Task: estimate the PET-OMat-S (machine-learned potential) result for Mg2FeCu7In2 (P21, No. 4) (middle pair).
Answer: energy of the pair relative to the two isolated defects -0.025 eV

Task: estimate the r2SCAN meta-GGA result for the Li_i (q = 0) defect in Sr2SiS4 (Ama2, No. 40) (28-atom cell).
Answer: M_tot per cell 1 μ_B and largest atomic spin magnetic moment 0.085 μ_B

Q: What does DFT (PBEsol) give for the Mg_Zn (q = 0) defect (site 1 of 2) in MgZn3Si2O8 (C2, No. 5) (28-atom cell, from the pure elements)?
A: The formation energy E_f is -2.7 eV.

Task: estimate the HSE06 hybrid DFT result for the (001) facet of Fe3C-type Pt3Si (5.5 Å film) (remark: doubtful: it includes the strain energy of another functional's geometry).
Answer: surface energy σ 1.8 J/m2

Task: estimate the OFR2 result for the V_Sr (q = 0) defect (5-fold site) in Sr3OsO6 (P-1, No. 2) (30-atom cell).
Answer: spin polarization near EF 66.49 %, M_tot per cell 4 μ_B and largest atomic spin magnetic moment 0.982 μ_B

Task: estimate the r2SCAN+SOC result for Ba2Pd6BSb (C2/m, No. 12) (remark: doubtful: the average over energy may be far from the value at the Fermi level itself, and can even change the other way).
Answer: mean density of states in a window of roughly ±0.4 eV centred on EF 0.480 states/eV per atom

Q: What does PET-OMAD-S (machine-learned potential) give for BaPt2AsSb (P21/m)?
A: The B0 is 95 GPa.

Q: What does G0W0+BSE give for a free-standing 2D crystal of PtS2 (R-3m, No. 166) (2 layers)?
A: The binding energy of the lowest zero-momentum exciton is 0.383 eV.

Task: estimate the r2SCAN meta-GGA result for Pt4Si (P4/nmm, No. 129).
Answer: unit cell dimension a 3.951 angstrom, lattice parameter c 9.857 angstrom, density ρ 17.45 g cm⁻³, mean NN distance 2.499 angstrom and minimum nearest-neighbour distance 2.412 angstrom

Task: estimate the r2SCAN meta-GGA result for Rb3KIn4Sb4H4 (R3m, No. 160).
Answer: atomic volume 30 Å3/atom

Task: estimate the DFT-LDA result for the Nb_Zr defect (site 1 of 3) in ZrVN2 (P3m1, No. 156) (16.7% Nb).
Answer: mean density of states in a window of roughly ±0.4 eV centred on EF 0.621 states/eV per atom

Task: estimate the MACE-MPA-0 (machine-learned potential) result for AlGa3As3Sb (Cm, No. 8).
Answer: formation energy per atom -0.3 eV atom⁻¹